Sb(C6H5O7)(OH)3⁻ (aq), octahedral, singlet, ligand bound by 1 alcohol O and 2 carboxyl O, protonated at carboxyl O; ligand, in any protonation state: citrate by ωB97M-V/SMD//B3LYP-D4 with no outer waters → Sb partial atomic charge (IAO) 2.40 e, net IAO charge of the citrate ligand -1.89 e, average OH ligand charge (IAO) -0.50 e, IAO charge on the most positive H 0.411 e
[Sb(H3SiO4)2(OH)(H2O)](aq), seesaw, singlet, ligand bound by 2 O, protonated at O ×6; ligand, in any protonation state: silicate by ωB97M-V/SMD//B3LYP-D4 with no outer waters → Sb partial atomic charge (IAO) 1.67 e, average IAO charge per H3SiO4 ligand -0.62 e, hydroxide ligand IAO charge -0.49 e, IAO charge on the water ligand 0.05 e, IAO charge on the most positive H 0.429 e